Calculated properties

Crystal  Case  Functional  Remark  X-ray absorption cross-section σ at O K-edge peak 1 of 3 [Mb]  O K-edge XAS intensity at the top of peak 2 of 3 (as a cross section) [Mb]  Peak absorption cross section σ_peak at the oxygen K edge (3rd peak out of 3) [Mb]
amorphous InGaZnO4 (cooled at 270 K/ps)  O atom (neighbours Ga at 1.82 Å (which has 4 O), Zn at 1.95 Å (4 O), In at 2.09 Å (3 O); 2.6 Å from the defect) at an O vacancy (charge 0; the missing O was bonded to 1 In and 3 Zn; nearest metals In at 1.4 Å, Zn at 1.7 Å, Zn at 2.1 Å, Zn at 2.4 Å and Ga at 3.7 Å), 1 eV broadening, energy scale calibrated to ZnO's measured peak  LAK with a full core hole on r²SCAN geometries  not checked against measurements; a learned potential made the glass  1.03  0.42  0.45